Simulation summary

Task: estimate the transition-state theory on r²SCAN+rVV10 (no better than guessing on published processes) result for the initial uptake of RuO4 with no inhibitor on bare Ru(0001) versus amorphous HfO2 with 6.7 F per nm² (partial pressure of the precursor: 10 Pa) (remark: this method missed its lab check on sticking probabilities; first steps on ideal surfaces, not a film's selectivity; one patch of a glass that a learned potential made; the limits are for a further step that takes 1 s or no time; the slab has a lower form; this approach missed its lab check on selectivity; uptake on Ru(0001) may be too high).
Answer: lower limit of log10 of the uptake rate on Ru(0001) over that on fluorinated HfO2 (150 °C) 12.4, lower limit of log10 of the uptake rate on Ru(0001) over that on fluorinated HfO2 (250 °C) 10.8, lower limit of log10 of the uptake rate on Ru(0001) over that on fluorinated HfO2 (350 °C) 9.7, upper limit of log10 of the uptake rate on Ru(0001) over that on fluorinated HfO2 (150 °C) 21.5, upper limit of log10 of the uptake rate on Ru(0001) over that on fluorinated HfO2 (250 °C) 20.6 and upper limit of log10 of the uptake rate on Ru(0001) over that on fluorinated HfO2 (350 °C) 20.0